crystal	case	theory	remark	standard Gibbs energy change at 25 °C [kJ/mol]
aqueous conversion of [Ru(C3H5O3)(H2O)4]²⁺ (octahedral, doublet, ligand bound by 1 alcohol OH and 1 carboxyl O, protonated at coordinated alcohol O) to [Ru(C3H5O3)(H2O)5]²⁺ (octahedral, doublet, ligand bound by 1 alcohol O, protonated at carboxyl O)	balanced by liquid water; ligand, in any protonation state: L-lactate	LC-ωPBE-D3(BJ)/SMD//B3LYP-D4 with no outer waters	not checked against measurements	15.9
aqueous conversion of [In(C5HF6O2)(H2O)4]²⁺ (octahedral, singlet, ligand bound by 2 carbonyl O) to [In(C5HF6O2)(H2O)5]²⁺ (pentagonal bipyramidal, singlet, ligand bound by 2 carbonyl O)	balanced by liquid water; ligand, in any protonation state: hexafluoroacetylacetonate	ωB97M-V/SMD//B3LYP-D4 with 12 explicit outer waters and a learned potential's vibrations	not checked against measurements; unsure by about 10 kJ/mol	31.0
aqueous conversion of [VO2(H2PO4)(OH)]⁻ (tetrahedral, singlet, ligand bound by 1 phosphoryl O, protonated at phosphoryl O ×2) to [VO2(HPO4)(H2O)]⁻ (trigonal bipyramidal, singlet, ligand bound by 2 phosphoryl O, protonated at phosphoryl O)	balanced by liquid water; ligand, in any protonation state: phosphate	PBE0-D3(BJ)/SMD//B3LYP-D4 with no outer waters	not checked against measurements	15.9
aqueous conversion of [Ce(H2PO4)(H2O)8]³⁺ (tricapped trigonal prismatic, singlet, ligand bound by 1 phosphoryl O, protonated at phosphoryl O ×2) to [Ce(H3PO4)(OH)(H2O)6]³⁺ (square antiprismatic, singlet, ligand bound by 1 phosphoryl O, protonated at phosphoryl O ×3)	balanced by liquid water; ligand, in any protonation state: phosphate	r²SCAN-D4/SMD//B3LYP-D4 with no outer waters	not checked against measurements	3.1
aqueous conversion of [Fe(C4H5NO4)(H2O)3]⁺ (octahedral, sextet, ligand bound by 1 amine N and 2 carboxyl O) to [Fe(C4H5NO4)(H2O)4]⁺ (capped trigonal prismatic, sextet, ligand bound by 1 amine N and 2 carboxyl O)	balanced by liquid water; ligand, in any protonation state: iminodiacetate	PBE0-D3(BJ)/SMD//B3LYP-D4 with no outer waters	not checked against measurements	27.8
aqueous conversion of [Ni(OH)(H2O)5]²⁺ (octahedral, quartet) to [Ni(OH)(H2O)5]²⁺ (octahedral, doublet)	-	LC-ωPBE-D3(BJ)/SMD//B3LYP-D4 with no outer waters	not checked against measurements; a ligand is largely a radical, so the oxidation state is only formal	15.0
aqueous conversion of [Ti(NH3)(OH)4] (trigonal bipyramidal, singlet) to [Ti(NH3)(OH)4(H2O)] (octahedral, singlet)	balanced with H2O(l)	LC-ωPBE-D3(BJ)/SMD//B3LYP-D4 with no outer waters	not checked against measurements	16.5
aqueous conversion of [TiO(C2F3O2)(OH)(H2O)3] (octahedral, singlet, ligand bound by 1 carboxyl O) to [Ti(C2F3O2)(OH)3(H2O)2] (octahedral, singlet, ligand bound by 1 carboxyl O)	balanced by liquid water; ligand, in any protonation state: trifluoroacetate	ωB97M-V/SMD//B3LYP-D4 with 12 explicit outer waters and a learned potential's vibrations	not checked against measurements; unsure by about 10 kJ/mol	10.0